At the HSE06 ΔSCF on r²SCAN geometries level, Bi on Sn's site in rutile SnO2 (space group P42/mnm) (charge +1, atom: Sn with 6 O at 2.05 to 2.09 Å, 3.2 Å from the defect) (remark: such values missed their lab check, which had only other elements) shows a Sn 3d core-electron binding energy shift (ΔCEBE) relative to the pristine lattice of 0.42 eV.
At the r²SCAN ΔSCF level, a nearest-neighbor Sn_Hf–Oᵢ pair in monoclinic HfO₂ (charge +2, atom: Sn with 7 O at 2.04 to 2.44 Å, part of the defect) (remark: such values missed their lab check, which had only other elements) shows a Sn 3d binding energy minus that of tin substituting for hafnium in charge state 0 of 0.68 eV, a Sn 3d initial-state CLS vs. Sn_Hf (q = 0) of 0.70 eV and a final-state contribution to the Sn 3d core-level shift relative to Sn on the Hf site in charge state 0 of -0.02 eV.